Calculated properties

1. HgSnBi2 (space group R-3m): rev-vdW-DF2 stiffness matrix element C13 40.48 GPa, stiffness matrix element C33 49.59 GPa, stiffness matrix element C44 29.80 GPa, Poisson's ratio from the Hill-averaged bulk and shear moduli 0.364, longitudinal wave velocity of the polycrystalline aggregate 2.535 km/s, polycrystalline transverse sound velocity 1.173 km/s
2. trinickel boride (space group Cmcm), Co at the Ni position (14-fold site), 1 in 18: r2SCAN lattice parameter along the a axis 2.747 angstrom, cell parameter along the b axis 8.086 angstrom, c-axis lattice parameter 6.603 angstrom, mean distance between the dopant and its 2 nearest neighbours 2.085 angstrom, volume change per atom 0.255 %
3. Ca2PdH4 (space group I4/mmm): r2SCAN computed smallest direct gap 0.896 eV
4. Co5Al4Ge (space group P4/mmm): PBEsol electronic DOS in a window of about ±0.4 eV centered on the Fermi energy 0.526 states/eV per atom, spin polarisation near the Fermi level 13.22 %, maximum site-projected spin moment 0.559 μB
5. La3PdSn3Ge2 (space group P31m): GAM electronic DOS in a window of about ±0.4 eV centered on the Fermi energy 0.715 states/eV per atom
6. Ga13Si2Al5B5As25 (space group P1), far pair: HSE06 (remark: doubtful: it includes the strain energy of another functional's geometry) energy change ΔE on forming the pair from isolated defects 0.206 eV
7. RuB (space group Immm), (010) surface, 12.3 Å film: r2SCAN average nearest-neighbour interatomic distance 1.945 angstrom, slab thickness between the outermost nuclei 11.41 angstrom, minimum atomic pair distance r_min 1.724 angstrom
8. In5Al2PAs6 (space group Imm2), Hf at the In position (site 2 of 5), 1 in 10: r2SCAN (remark: doubtful) total magnetic moment per cell 0.167 μB, maximum site-projected spin moment 0.068 μB
9. MgSc2Fe(110) (space group P4/mmm), 11.0 Å film: r2SCAN E_vac − E_F 3.7 eV
10. Mg2Cd3S3Te2(11-20) (space group R3m), 6.4 Å film: sX-LDA computed VBM–CBM gap 2.2 eV
11. A15 V3Sn (space group Pm-3n), Ge at the Sn position, 1 in 8: HSE06 (remark: doubtful: it includes the strain energy of another functional's geometry) energy of substitution -1.1 eV
12. Sn3Ge11 (space group R3m), Al at the Sn position (site 2 of 3), 1 in 9: PBEsol electronic DOS in a window of about ±0.4 eV centered on the Fermi energy 0.111 states/eV per atom
13. Ta2NbCo2Cu (space group I4/mmm): PBEsol electronic DOS in a window of about ±0.4 eV centered on the Fermi energy 1.009 states/eV per atom, maximum zone-centre phonon frequency ω_max of the modelled cell 230.4 cm-1, mixing enthalpy with respect to P4/mmm Ta3Co2Cu and P4/mmm Nb3Co2Cu -4.926 meV/atom
14. Pb4SnSe4Te (space group Cm), neutral Se-on-Pb antisite (site 3 of 4), 30-atom cell: r2SCAN mean outward relaxation of the nearest neighbours around the defect 0.053 angstrom, largest displacement of a host atom 0.222 angstrom
15. Li3Tl12S2F13 (space group P1), far pair: PBEsol (remark: doubtful: the cells may differ in a second way, such as a distortion that only some of them made, so their differences needn't come from the stated change) energy change ΔE on forming the pair from isolated defects -2.718 eV
16. B6N3P2As (space group P3m1), neutral As vacancy, 48-atom cell, from the pure elements: LDA (remark: doubtful: it includes the strain energy of another functional's geometry) defect formation enthalpy ΔH_f 2.7 eV
17. silver antimony sulfide(001) (space group P2/c), 10.8 Å film: SCAN computed VBM–CBM gap 1.6 eV [lab value: bulk AgSbS2 (phase not stated): band gap = 1.72 eV]
18. GeSbTe3 (space group C2/m): LDA electronic DOS in a window of about ±0.4 eV centered on the Fermi energy 0.382 states/eV per atom
19. Rh3Si (space group I4/mcm), Al at the Si position, 1 in 8: r2SCAN energy of substitution 0.2 eV
20. double perovskite Cs2NaYbCl6, O at the Cl position, 1 in 24: PBEsol lattice parameter along the a axis 10.54 angstrom, volume change per atom -1.096 %
21. Ca2PtLi (space group Cm): r2SCAN atomic volume 28 Å3/atom
22. 2H-NbS2 (space group P63/mmc), Re substituting for Nb, 25% Re: r2SCAN+D3(BJ) electronic DOS in a window of about ±0.4 eV centered on the Fermi energy 0.616 states/eV per atom
23. Cd5S3Se2 (space group Immm), neutral S vacancy (site 2 of 2), 30-atom cell: r2SCAN mean outward relaxation of the nearest neighbours around the defect 0.162 angstrom, largest displacement of a host atom 0.180 angstrom
24. InGa2AlAs4 (space group C2/m): r2SCAN (remark: doubtful) electronic DOS in a window of about ±0.4 eV centered on the Fermi energy 0.345 states/eV per atom